Simulation summary

PbZrO3 (lead zirconate) (Amm2) (under +4.5% shear between [100] and [010]) was studied in r2SCAN, where its hole effective mass m_h* harmonically averaged over directions equals 0.610 m_e, its total energy per atom referenced to zero strain equals 6.703 meV per atom and its shear stress τ equals 3.251 GPa.
Mn3Co5 (Pmm2) ((001) in-plane biaxial strain of +1.5%) was studied in PET-OMat-S (machine-learned potential), where its total energy per atom referenced to zero strain equals 3.508 meV per atom and its mean in-plane stress σ_∥ (positive = tensile) equals 3.211 GPa.